Computed values

At the r2SCAN+rVV10 level, the etch step (*Ge)GeCl3 + HCl(g) → *GeH + GeCl4(g) (HCl breaking the last Ge-Ge back bond; once the site has reacted with 2 Cl2) on Si0.5Ge0.5(100)-(2×1), with one Cl on each dimer atom (at the Ge that starts bonded to Cl at 2.17, Cl at 2.17, Cl at 2.18 and Ge at 2.57 Å, whose 2.57 Å bond breaks, 1.22 nm² cell) (remark: this method missed its lab check on barriers; includes the strain of a crowded layer; one random arrangement of the alloy) shows a ΔE‡ relative to the adsorbed reactants of 0.64 eV, a transition state energy E_TS referenced to the free reactants of 0.43 eV and an overall activation energy (maximum energy rise from any state to any later state, desorption included) of 0.64 eV.
According to ωB97M-V//r2SCAN+rVV10, the reaction PH3(g) → PH2* + H* (dissociative adsorption; PH2 goes to the Ga atom and H to the P atom) at two bonded surface atoms (bare Ga and bare P) on clean GaAs(110) surface (1.35 nm² slab cell) (remark: r2SCAN+rVV10 missed its lab check on barriers) has a forward reaction barrier from the adsorbed state of 1.52 eV, a relative energy of the transition state (zero = separated reactants) of 0.73 eV and an activation energy of the reverse reaction of 1.61 eV.
According to rev-vdW-DF2//r2SCAN+rVV10, the reaction O-H* + Si(OEt)4 + H2O → O-Si(OEt)3* + EtOH + H2O (first ligand exchange) on (101)-oriented alpha-cristobalite SiO2 with a silanol number of 4.9 OH/nm2 (all single silanols) (periodic cell with a 1.63 nm² cross section) (remark: r2SCAN+rVV10 missed its lab check on barriers; a higher saddle may lie on the way) has a barrier height ΔE‡ referenced to the adsorbed reactant state of 1.24 eV, a transition state energy E_TS referenced to the non-interacting reactants of -0.72 eV and a reverse barrier height measured from the adsorbed product state of 1.10 eV.
According to PBE0-D3(BJ) on r2SCAN+rVV10 geometries, the reaction Hf-O + HBr → Hf-Br + H-O of one molecule with one Hf-O bond in amorphous phase of Hf2Si2O5N2 (for the bond with the lowest-energy transition state found) (remark: barely checked against measurements; a learned potential made the glass; probably about 0.2 eV too low, to judge by coupled cluster on molecules; the search is unsure in glasses with a metal; the molecule may have easier ways to react; the attacked bond doesn't fully break) has an activation energy E_a from the lowest-energy pre-reaction state at the bond of 0.14 eV.
According to RPBE//r2SCAN+rVV10, the etch step CH3F(g) → CH3 (on 1 S) + F (on 1 Zn) (CH3F breaking its C-F bond) on bare zinc-blende ZnS(110) (1.22 nm² cell) (remark: not checked against measurements) has an intrinsic barrier from the adsorbed state of 1.30 eV, an apparent activation barrier relative to the separated reactants of 1.33 eV, an activation energy of the reverse reaction of 1.18 eV and an overall barrier (largest rise from any state to a later one) of 1.33 eV.
According to RPBE//r2SCAN+rVV10, the ligand transfer F* + Hhfac → hfac* + HF, which hands hfac to the added Ga atom (originally bonded to 6 F) on GaF3(01-12) with one added GaF3 unit (2.01 nm² cell) (remark: r2SCAN+rVV10 missed its lab check on barriers; a bond has opened before the start, over an unknown barrier; a lower path may exist; a surface atom is also pulled from its site; the barrier may be largely the molecule's release from another site) has an intrinsic barrier from the adsorbed state of -0.08 eV, an apparent activation barrier relative to the separated reactants of 0.66 eV and an activation energy of the reverse reaction, measured from the adsorbed products of 0.73 eV.
According to rev-vdW-DF2//r2SCAN+rVV10, the reaction OH* + NH3 → NH2* + H2O (surface group's replacement) on hydroxylated m-HfO2(-111) (2.3 terminal OH nm⁻², 2.3 bridging OH nm⁻²) (periodic cell with a 1.31 nm² cross section) (remark: not checked against measurements; no saddle was found; the barrier may be largely the molecule's release from another site) has a barrier height ΔE‡ referenced to the adsorbed reactant state of 2.10 eV.
According to r2SCAN+rVV10, the reaction SiH2Cl2 → SiH2Cl* + Cl* (dissociative adsorption) on clean anatase-TiO2(101) (periodic cell with a 1.16 nm² cross section) (remark: this method missed its lab check on barriers; other bonds change too) has a barrier height ΔE‡ referenced to the adsorbed reactant state of 0.32 eV, a transition state energy E_TS referenced to the non-interacting reactants of -0.43 eV, a reverse activation energy from an intermediate of 1.12 eV and an overall energy barrier (largest rise from any state to a subsequent one) of 0.32 eV.
According to ωB97M-V//r2SCAN+rVV10, the reaction Al(CH3)2* + H* → AlCH3* + CH4(g) (elimination from an adsorbed fragment; the group's CH3 leaves with the other site's H) at two bonded surface atoms (Ga-H and N-Al(CH3)2) on otherwise bare GaN(10-10) (1.32 nm² slab cell) (remark: not checked against measurements; the surface rearranged as it relaxed) has a reaction barrier referenced to the starting point of the path of 2.58 eV and a reverse reaction barrier relative to the adsorbed product state of 1.35 eV.
According to HSE06-D3(BJ)//r2SCAN+rVV10, the ligand transfer F* + Si(CH3)4 → CH3* + SiF(CH3)3, which hands CH3 to a top Zr atom (originally bonded to 6 F) on amorphous-phase ZrF4 (lateral cell area of 1.39 nm²) (remark: r2SCAN+rVV10 missed its lab check on barriers; one site of one small amorphous model) has an intrinsic barrier from the adsorbed state of 1.72 eV, an apparent activation barrier relative to the separated reactants of 1.18 eV, an activation energy of the reverse reaction, measured from the adsorbed products of 1.31 eV and an overall energy barrier, desorption included (largest energy rise from any state to any later state) of 1.72 eV.
At the r2SCAN+rVV10 level, the ligand transfer F* + HBr → Br* + HF, which hands Br to a top Al atom (originally bonded to 5 F) on five-coordinate site of α-AlF3(01-12) (lateral cell area of 1.92 nm²) (remark: this method missed its lab check on barriers; no saddle was found; the ligand ends on another atom) shows an intrinsic barrier from the adsorbed state of 1.40 eV.
At the rev-vdW-DF2//r2SCAN+rVV10 level, the etch step (*Ge)2(*GeH)Ge(NH2) + HCl(g) → (*Ge)2GeCl(NH2) + *GeH2 (HCl breaking the Ge-Ge dimer bond) on Ge(100)-2×1 with the dangling bond of every dimer atom saturated by one H (periodic slab with a lateral area of 1.28 nm²) (remark: r2SCAN+rVV10 missed its lab check on barriers; a higher saddle may lie on the way; a proton is already shared or passed in the adsorbed state) shows a ΔE‡ relative to the adsorbed reactants of 1.69 eV.
According to r2SCAN+rVV10, the reaction H2(g) + CH3* → H* + CH4(g) (exchange with a surface group; the molecule's H atom bonds to the surface group's C atom, and the rest of the molecule stays on the surface) at a surface In atom on otherwise bare InN(10-10) (neighbouring N capped by H, 1.61 nm² simulation cell) (remark: not checked against measurements) has a forward reaction barrier from the adsorbed state of 1.05 eV, a relative energy of the transition state (zero = separated reactants) of 0.90 eV, a reverse reaction barrier relative to the adsorbed product state of 1.15 eV and an overall activation energy, largest rise from any state to a later one, with desorption included of 1.05 eV.
At the HSE06-D3(BJ)//r2SCAN+rVV10 with a ωB97M-V cluster correction level, the etch step (*N)2(*NH)SiH + H2O(g) → (*N)2(*NH)Si(OH) + H2(g) (H2O replacing H) on β-Si3N4(0001) surface with 6.0 Si-H and 6.0 NH groups per nm² (periodic slab with a lateral area of 1.50 nm²) (remark: r2SCAN+rVV10 missed its lab check on barriers) shows a ΔE‡ relative to the adsorbed reactants of 1.83 eV, a transition state energy E_TS referenced to the free reactants of 1.46 eV, an activation energy of the reverse reaction starting from the adsorbed products of 2.55 eV and an overall activation energy (maximum energy rise from any state to any later state, desorption included) of 1.83 eV.
At the rev-vdW-DF2 on r2SCAN+rVV10 geometries level, the reaction Sn-O + NH3 → Sn-NH2 + H-O of one molecule with one Sn-O bond in amorphous phase of ZnSnO3 (for one 1.96 Å Sn–O bond chosen for a low-energy transition state, attacked Sn bonded to 5 O, leaving O bonded to 1 Sn and 2 Zn at 110° and 112° to that bond) (remark: barely checked against measurements; a learned potential made the glass; other bonds change too; probably about 0.2 eV too low, to judge by coupled cluster on molecules; the search is unsure in glasses with a metal; the attacked bond doesn't fully break; a higher saddle may lie on the way) shows an activation energy E_a from the lowest-energy pre-reaction state at the bond of 0.55 eV.
At the r2SCAN+rVV10 level, the reaction Si-N + HCl → Si-Cl + H-N of one molecule with one Si-N bond in amorphous Si2N2O (at the bond with the lowest transition state found) (remark: barely checked against measurements; a learned potential made the glass; probably about 0.2 eV too low, to judge by coupled cluster on molecules; the molecule may have easier ways to react; the attacked bond doesn't fully break) shows an activation energy E_a from the lowest-energy pre-reaction state at the bond of 0.11 eV.
According to rev-vdW-DF2//r2SCAN+rVV10, the ligand transfer F* + TiCl4 → Cl* + TiFCl3, which hands Cl to a top La atom (originally bonded to 9 F; already with 1 Cl in place of as many F) on LaF3(0001) (1.33 nm² cell) (remark: r2SCAN+rVV10 missed its lab check on barriers; a lower path may exist; other bonds change too) has an intrinsic barrier from the adsorbed state of 0.49 eV, an apparent activation barrier relative to the separated reactants of -0.48 eV, an activation energy of the reverse reaction, measured from the adsorbed products of 0.74 eV and an overall energy barrier, desorption included (largest energy rise from any state to any later state) of 0.94 eV.
According to HSE06-D3(BJ)//r2SCAN+rVV10, the etch step (*C)2(*CH)CH + Br(g) → (*C)2(*CH)C• + HBr(g) (Br• taking H) on dimerized diamond(100)-(2×1) surface with a full monolayer of H, one per dimer atom (lateral cell area of 1.01 nm²) (remark: this method missed its lab check on barriers; no saddle was found; semilocal DFT tends to lower or remove radicals' barriers; the gas has taken charge in one state, which semilocal DFT tends to put too low) has an intrinsic barrier from the adsorbed state of 1.23 eV.
At the RPBE//r2SCAN+rVV10 level, the reaction Si3H8(g) → Si2H5* + SiH3* (dissociative adsorption; Si2H5 goes to the Si adatom and SiH3 to the Si rest atom) at an adatom and the nearest rest atom (bare Si and bare Si) on adsorbate-free Si(111)-2×2 with adatoms (periodic cell with a 1.54 nm² cross section) (remark: r2SCAN+rVV10 missed its lab check on barriers) shows a barrier height ΔE‡ referenced to the adsorbed reactant state of 0.37 eV, a transition state energy E_TS referenced to the non-interacting reactants of 0.60 eV, an activation barrier for the reverse reaction of 2.01 eV and an overall energy barrier (largest rise from any state to a subsequent one) of 0.60 eV.
At the HSE06-D3(BJ)//r2SCAN+rVV10 level, the reaction Zn(C2H5)2(g) → ZnC2H5* + C2H5* (dissociative adsorption; ZnC2H5 goes to the As atom and C2H5 to the In atom) at two bonded surface atoms (bare In and bare As) on clean InAs(110) surface (1.57 nm² slab cell) (remark: r2SCAN+rVV10 missed its lab check on barriers) shows a forward reaction barrier from the adsorbed state of 0.35 eV, a relative energy of the transition state (zero = separated reactants) of -0.77 eV, an activation energy of the reverse reaction of 0.67 eV and an overall energy barrier (largest rise from any state to a later one) of 0.35 eV.
According to ωB97M-V//r2SCAN+rVV10, the ligand transfer F* + TiBr4 → Br* + TiFBr3, which hands Br to a top Ga atom (originally bonded to 3 F and 2 O) on F-terminated β-Ga2O3(010) (11.6 F/nm²) (lateral cell area of 1.37 nm²) (remark: r2SCAN+rVV10 missed its lab check on barriers; a higher saddle may lie on the way; the surface is metastable, as it has a lower form) has an intrinsic barrier from the adsorbed state of 0.57 eV, an apparent activation barrier relative to the separated reactants of -0.95 eV and an activation energy of the reverse reaction, measured from the adsorbed products of 0.41 eV.
According to RPBE//r2SCAN+rVV10, the reaction Te(C2H5)2(g) → TeC2H5* + C2H5* (dissociative adsorption; TeC2H5 goes to the Ga atom and C2H5 to the P atom) at two bonded surface atoms (bare Ga and bare P) on clean GaP(110) surface (periodic cell with a 1.25 nm² cross section) (remark: r2SCAN+rVV10 missed its lab check on barriers) has a barrier height ΔE‡ referenced to the adsorbed reactant state of 1.74 eV, a transition state energy E_TS referenced to the non-interacting reactants of 1.37 eV and an activation barrier for the reverse reaction of 1.94 eV.
According to r2SCAN+rVV10, the ligand transfer F* + SiHCl(CH3)2 → H* + SiFCl(CH3)2, which hands H to a top In atom (originally bonded to 3 O and 3 F) on F-covered bixbyite In2O3(111) with 3.4 F atoms per nm² (lateral cell area of 1.78 nm²) (remark: this method missed its lab check on barriers; the reagent may bind far more strongly at the surface's O) has an intrinsic barrier from the adsorbed state of 0.93 eV and an overall energy barrier, desorption included (largest energy rise from any state to any later state) of 0.93 eV.
According to r2SCAN+rVV10, the reaction Mg-O + NH3 → Mg-NH2 + H-O of one molecule with one Mg-O bond in amorphous CaMgSi2O6 (at one 1.96 Å bond picked as typical, with the attacked Mg bonded to 4 O, and the leaving O to 1 Si, 1 Mg and 1 Ca at angles of 104° and 127° to the bond) (remark: barely checked against measurements; a learned potential made the glass; other bonds change too; probably about 0.2 eV too low, to judge by coupled cluster on molecules; the search is unsure in glasses with a metal; includes the molecule's move from another atom, where it may react more easily; the attacked bond doesn't fully break) has an activation energy E_a from the lowest-energy pre-reaction state at the bond of 1.68 eV.
According to rev-vdW-DF2//r2SCAN+rVV10, the reaction H(g) + NH2* → NH* + H2(g) (abstraction by a radical) at a surface Si atom on otherwise H-terminated 4H-SiC(0001) (neighbouring Si capped by H, 0.98 nm² simulation cell) (remark: r2SCAN+rVV10 missed its lab check on barriers) has a forward reaction barrier from the adsorbed state of 0.47 eV, a relative energy of the transition state (zero = separated reactants) of 0.38 eV, a reverse reaction barrier relative to the adsorbed product state of 0.20 eV and an overall activation energy, largest rise from any state to a later one, with desorption included of 0.47 eV.
According to r2SCAN+rVV10, the reaction O-H* + Zr(MeCp)2Me(OMe) → O-Zr(MeCp)2Me* + MeOH (first ligand exchange) on hydroxylated monoclinic ZrO2(-111), with 4.5 bridging OH per nm² (1.33 nm² cell) (remark: this method missed its lab check on barriers; a higher saddle may lie on the way) has a barrier height ΔE‡ referenced to the adsorbed reactant state of 0.69 eV, a transition state energy E_TS referenced to the non-interacting reactants of -1.11 eV, a reverse barrier height measured from the adsorbed product state of 0.21 eV and an overall activation energy (maximum energy increase from any state to any later state, including desorption) of 0.88 eV.
According to RPBE//r2SCAN+rVV10, the reaction Cl* + H* → HCl(g) (recombinative desorption) at facing atoms of two dimer rows (Ge-Cl and Sn-H) on Ge(001)-(2×1), bare except at the reaction site (2.56 nm² slab cell) (remark: r2SCAN+rVV10 missed its lab check on barriers) has an activation barrier of 0.91 eV, a reverse reaction barrier relative to the adsorbed product state of 0.28 eV and an overall activation energy, largest rise from any state to a later one, with desorption included of 0.91 eV.
At the rev-vdW-DF2//r2SCAN+rVV10 level, the reaction NH3(g) + CH3* → NH2* + CH4(g) (exchange with a surface group; the molecule's H atom bonds to the surface group's C atom, and the rest of the molecule stays on the surface) at a surface Ga atom on Al0.5Ga0.5N(0001) surface, elsewhere covered by H (H on three top atoms in four, a neighbouring Ga bears H, 1.02 nm² cell) (remark: not checked against measurements; one random arrangement of the alloy) shows a barrier height ΔE‡ referenced to the adsorbed reactant state of 1.47 eV, a transition state energy E_TS referenced to the non-interacting reactants of -0.75 eV and a reverse barrier height measured from the adsorbed product state of 0.60 eV.
At the r2SCAN+rVV10 level, the ligand transfer F* + TiCl4 → Cl* + TiFCl3, which hands Cl to a top Cd atom (originally bonded to 7 F) on (111) CdF2 (lateral cell area of 1.50 nm²) (remark: this method missed its lab check on barriers; a higher saddle may lie on the way) shows an intrinsic barrier from the adsorbed state of 0.56 eV, an apparent activation barrier relative to the separated reactants of -1.11 eV and an activation energy of the reverse reaction, measured from the adsorbed products of 1.08 eV.
According to PBE0-D3(BJ) on r2SCAN+rVV10 geometries, the reaction Hf-O + NH3 → Hf-NH2 + H-O of one molecule with one Hf-O bond in amorphous phase of HfAl2O5 (one representative scissile bond (2.12 Å), attacked Hf centre bound to 6 O, leaving-group O bound to 2 Al and 1 Hf at 117° and 132° to the scissile bond) (remark: barely checked against measurements; a learned potential made the glass; other bonds change too; probably about 0.2 eV too low, to judge by coupled cluster on molecules; the search is unsure in glasses with a metal; includes the molecule's move from another atom, where it may react more easily; the attacked bond doesn't fully break) has an activation energy E_a from the lowest-energy pre-reaction state at the bond of 2.02 eV.
At the HSE06-D3(BJ)//r2SCAN+rVV10 level, the reaction Bi (adatom) + Si (top layer) → Bi (top layer) + Si (adatom) (an adatom's exchange into the top layer) on clean silicon (001) surface with a 2×1 reconstruction (2.36 nm² slab cell) (remark: not checked against measurements; its electronic state is in doubt) shows an activation barrier of 1.14 eV and an activation energy of the reverse reaction of 1.31 eV.
At the RPBE//r2SCAN+rVV10 level, the etch step *ReCl2 + *Cl → ReCl3(g) (the Re is an adatom, and takes Cl from the terrace) on Re(0001) with a terrace Cl coverage of 3.8 nm⁻² (lateral cell area of 1.05 nm²) (remark: not checked against measurements; a lower path may exist; the products lie above the transition state; the saddle covers only part of the step; the saddle may be that of another motion) shows an activation barrier of 0.17 eV.